Computed values

AlGePtY (Cmcm) | r²SCAN | DOS near EF (about ±0.2 eV): 0.521 states/eV per atom
famatinite-type AsCu3Se4, ε_biax = +1.5% in the (110) plane | r²SCAN | theoretical Eg: 0.00 eV; vs observed: unstrained AsCu3Se4 (I-42m): band gap = 0.88 eV (298 K)
ordered Sn0.5Ge0.5Pb2 (Cm), -2% [010] uniaxial strain | WC | DOS near EF (about ±0.2 eV): 0.223 states/eV per atom
NaUSe4 (R-3m) | SevenNet-l3i5 (machine-learned potential) (remark: doubtful: it relaxed to a cell whose proportions differ from the given one's by over 8%) | C11: 59.70 GPa | C12: 53.19 GPa | C13: 19.93 GPa | C33: 30.02 GPa | C44: 5.17 GPa
ZrNbMn4 (F-43m), spins parallel | GAM | DOS near EF (about ±0.2 eV): 0.774 states/eV per atom | near-EF spin polarization: 43.16 % | largest local spin magnetic moment μ_spin: 1.855 μ_B
Cu2NiSn (P4/mmm), -4.5% [110] uniaxial strain, lateral dimensions fixed | r²SCAN | lowest q = 0 optical phonon frequency ν_opt (minus sign if imaginary): 128.0 cm-1
YMnNiGe2 (I-4m2) | PBEsol+DMFT | largest paramagnetic-state d-shell local moment at long times: 2.545 μ_B | largest instantaneous d-shell magnetic moment: 2.968 μ_B
CuIn2S4 (P63mc) | r2SCAN+rVV10 | net magnetic moment μ: 0.05 Bohr magnetons per atom